r²SCAN run on NiCu2In4 (space group R-3m, no. 166), +3% biaxial strain in the (0001) plane, other dimensions held finished: mean distance to the nearest neighbour = 2.593 Å, shortest distance from Cu to its first shell of neighbours = 2.420 Å, longest distance from Cu to its first shell of neighbours = 2.868 Å
HSE06 run on GeC (space group R-3m, no. 166), -1% biaxial strain in the (0001) plane finished: theoretical band gap = 1.08 eV